At the rev-vdW-DF2//r2SCAN+rVV10 level, the etch step (*O)SiF3 + SF4(g) → *OSF3 + SiF4(g) (SF4 breaking the last Si-O back bond; once the site has reacted with 2 HF) on a-SiO2 (4.1 OH/nm²) (reaction site: Si, initial bonds to F: 1.56, 1.57 and 1.57 Å, to O: 1.60 Å, bond broken: 1.60 Å, cell area: 1.45 nm²) (remark: not checked against measurements; a better way to the gas may need less; one patch of a glass that a learned potential made; one site of one small amorphous model; the surface is metastable, as it has a lower form) shows a desorption energy of the gas-phase product of 0.32 eV. At the ωB97M-V//r2SCAN+rVV10 level, the etch step (*Si)2(*SiH)Si(OH) + H2O(g) + H2O(g) → (*Si)(*SiH)Si(OH)2 + *SiH + H2O(g) (H2O breaking the Si-Si back bond, with a second H2O as the proton's relay) on Si(100)-(2×1) slab, one OH plus one H per dimer, every OH on the same row side (simulation cell with a 1.18 nm² cross-section parallel to the surface) (remark: not checked against measurements; a better way to the gas may need less) shows a desorption energy (E_des) of the gas-phase product of 0.57 eV. According to HSE06-D3(BJ)//r2SCAN+rVV10 with a CCSD(T) cluster correction, the reaction AsH3(g) + Cl* → AsH2* + HCl(g) (exchange with a surface group; the two bonds swap partners) at a surface Ge atom next to Si on chlorine-terminated Si(001)-2×1 surface (calculated in a cell of 2.36 square nanometers) (remark: not checked against measurements; includes a rearrangement after desorption) has a desorption energy E_des of the gaseous product of -0.19 eV.